DFT results

At the DFT (PBEsol) level, the (11-20) surface of La2Y3 (space group R-3m) (7.2 Å film) shows a surface energy of 1.08 J/m2. At the DFT (PBEsol) level, Na on the Ge site (site 1 of 2) in Pt$_2$Ge (space group P31m, #157) (1 in 9) shows a density of states within about 0.4 eV of the Fermi level of 0.403 states/eV per atom. According to HSEsol, V$_2$La$_2$SrBaO$_8$ (space group Amm2, #38) has a magnetic moment of 0.29 μB/atom. According to HSE06 hybrid DFT, neutral Mg on the Ga site (site 2 of 2) in Ga$_2$Mg$_3$Si$_3$N$_8$ (space group P$\bar{4}$, #81) (32-atom cell, from the pure elements) (remark: doubtful: it includes the strain energy of another functional's geometry) has a formation energy of 1.03 eV. At the DFT (PBEsol) level, the Ag$_2$CaTeSe$_4$(110) surface (space group Imma, #74) (14.1 Å film) shows a theoretical band gap of 0.00 eV. According to PET-OMat-S (machine-learned potential), the Cu$_8$Co(101) surface (space group I4/mmm, #139) (9.7 Å film) has a surface energy of 1.75 J/m2. According to r2SCAN meta-GGA, SrPt3Si2 (space group P63/mmc) has a formation energy of -0.88 eV/atom. According to HSE06 hybrid DFT, the Rh$_3$Ti(0001) surface (space group P6$_3$/mmc, #194) (10.8 Å film) has a work function of 4.45 eV. At the vdW-DF-cx level, Ga on the In site in In$_3$Ru$_2$Sc$_3$ (space group P$\bar{6}$2m, #189) (1 in 9) (remark: doubtful: it includes the strain energy of another functional's geometry) shows a substitution energy of -0.17 eV. According to DFT (PBEsol), AlNiTi$_2$ (space group I4/mmm, #139) has a volume of 14.2 Å³/atom. At the r2SCAN+D3(BJ) level, a neutral Hf self-interstitial in ZrHf$_3$Se$_3$Te$_5$ (space group P3m1, #156) (48-atom cell, from the pure elements) shows a formation energy of -0.25 eV. At the MS-PBEl level, the Ba$_2$O(100) surface (space group P4/nmm, #129) (12.6 Å film) shows a work function of 1.95 eV. According to MVS, the WTa$_2$C$_3$(001) surface (space group I4/mmm, #139) (13.2 Å film) (remark: doubtful) has a work function of 3.69 eV. According to r2SCAN+rVV10, the AlNiPtMg(110) surface (space group F$\bar{4}$3m, #216) (8.5 Å film) has a work function of 4.47 eV. According to r2SCAN meta-GGA, the GaNi$_2$V(110) surface (space group P4/mmm, #123) (7.4 Å film) has a mean distance to the nearest neighbour of 2.415 Å, a distance between the film's outermost nuclei of 6.213 Å and a shortest distance between two atoms of 2.349 Å. According to SOGGA, Ga$_2$Ti$_3$N (space group P4$_1$32, #213) (remark: doubtful: it includes the strain energy of another functional's geometry) has a formation energy of -1.05 eV/atom. At the BEEF-vdW level, Pt on the Pd site in cubic antiperovskite copper palladium nitride (1 in 8) shows a density of states within about 0.4 eV of the Fermi level of 0.150 states/eV per atom. According to PBEsol+DMFT, BiGaPd$_2$Ti$_2$ (space group I$\bar{4}$2d, #122) has a largest lasting moment of a d shell in the paramagnet of 0.023 μB and a largest instantaneous moment of a d shell of 1.637 μB. At the r2SCAN meta-GGA level, LaSrGe$_4$ (space group I$\bar{4}$m2, #119) (remark: doubtful: it includes the strain energy of another functional's geometry) shows a formation energy of -0.64 eV/atom. At the HSE06 hybrid DFT level, Bi on the Pb site in MnPbMg$_2$O$_6$ (space group R3, #146) (1 in 4) shows a theoretical widest gap near the Fermi level of 0.898 eV, a theoretical gap between filled and empty levels of 0.683 eV, a net spin moment of the cell of 11 μB and a largest spin moment on one atom of 2.799 μB. At the r2SCAN meta-GGA level, Bi on the Se site in Cd$_3$MgSe$_2$Te$_2$ (space group Amm2, #38) (1 in 8) shows a net spin moment of the cell of 1 μB and a largest spin moment on one atom of 0.303 μB. According to HSE06 hybrid DFT, the MoTi$_2$(001) surface (space group I4/mmm, #139) (4.7 Å film) has a density of states within about 0.2 eV of the Fermi level of 1.015 states/eV per atom. According to DFT (PBEsol), the (100) surface plane of lanthanum yttrium sulfide (LaYS$_3$) (space group P2$_1$/m, #11) (15.6 Å film) has a surface energy of 0.59 J/m2. At the r2SCAN meta-GGA level, the Sn$_2$Ag$_2$Ba(100) surface (space group I4/mmm, #139) (4.8 Å film) shows a surface energy of 0.73 J/m2. According to HSE06 hybrid DFT, the Sn$_2$Mg$_2$GeO$_8$(100) surface (space group C2/m, #12) (15.0 Å film) has an electron affinity of 2.99 eV. At the HISS level, Cl on the O site (1-fold site) in selenium dioxide (SeO$_2$) (space group P2$_1$2$_1$2$_1$, #19) (1 in 16) shows a theoretical widest gap near the Fermi level of 3.030 eV, a theoretical gap between filled and empty levels of 3.030 eV, a net spin moment of the cell of 1 μB and a largest spin moment on one atom of 0.239 μB. At the r2SCAN meta-GGA level, the Nb$_3$Si$_2$(100) surface (space group P4/mbm, #127) (13.4 Å film) shows a mean distance to the nearest neighbour of 2.533 Å, a distance between the film's outermost nuclei of 11.93 Å and a shortest distance between two atoms of 2.420 Å. At the sX-LDA level, the Ga$_2$In$_3$P$_5$(100) surface (space group I$\bar{4}$m2, #119) (6.0 Å film) shows an electron affinity of 4.82 eV. According to r2SCAN meta-GGA, a film with its surfaces parallel to the (110) planes of GaAu$_2$Zr (about 9 Å thick, with Ag for the outermost Au) has a work function of 4.37 eV. According to DFT (PBEsol), Ga on the Ge site (5-fold site) in AlZn$_4$Ca$_2$Ge$_3$ (space group P$\bar{4}$m2, #115) (1 in 12) has a density of states within about 0.4 eV of the Fermi level of 0.207 states/eV per atom. According to r2SCAN+D3(BJ)-ATM, N substituting for O (site 1 of 6) in CdHg2SeO6 (space group P-1) (1 in 24) has a theoretical widest gap near the Fermi level of 1.237 eV and a theoretical gap between filled and empty levels of 1.237 eV. According to DFT (PBEsol), Ru on the In site in fluorite-type In$_2$Pt (1 in 16) (remark: doubtful) has a substitution energy of 2.07 eV.